First-principles data

With r2SCAN meta-GGA, we obtain for InGaO$_{3}$ II (under biaxial strain of -0.8% in the (11-20) plane) a strain along the (11-20) plane normal of 0.843 %. Calculations on trigonal lanthanum indium silicide (LaInSi$_{2}$) [P-3m1, No. 164] (under biaxial strain of -4.5% in the (11-20) plane) with r2SCAN meta-GGA yield a strain along the (11-20) plane normal of 4.839 %. With HSE06 hybrid DFT, we obtain for hexagonal cadmium manganese sulfide (Cd$_{2}$MnS$_{3}$) [P6$_{3}$mc, No. 186] (under biaxial strain of +1% in the (11-20) plane) (remark: not the ground state) a strain along the (11-20) plane normal of -1.054 %. With r2SCAN meta-GGA, we obtain for trigonal intermetallic CoCuIn$_{3}$ [P3m1, No. 156] (under biaxial strain of +2% in the (11-20) plane) a strain along the (11-20) plane normal of -1.680 %. Calculations on BaTa2O6 [P-31m] (+1.5% biaxial strain in the (11-20) plane) with r2SCAN meta-GGA yield a strain along the (11-20) plane normal of -1.230 %. With r2SCAN meta-GGA, we obtain for wurtzite BeSe [P63mc] (+3% biaxial strain in the (11-20) plane) a strain along the (11-20) plane normal of -1.225 %. With r2SCAN meta-GGA, we obtain for trigonal intermetallic Ni$_{2}$In$_{3}$ [P-3m1, No. 164] (under biaxial strain of +2% in the (11-20) plane) a strain along the (11-20) plane normal of -1.665 %. Calculations on NiAs-type ScTe (under biaxial strain of +1% in the (11-20) plane) with r2SCAN meta-GGA yield a strain along the (11-20) plane normal of -0.904 %.